First-principles data

With PET-MAD, by classical dynamics, we obtain for Mg1 Si23 (Pm-3n, #223) (temperature: 1200) a mean linear thermal expansion coefficient from 300 to 1200 K by molecular dynamics with a universal interatomic potential of 6.5 ppm/K.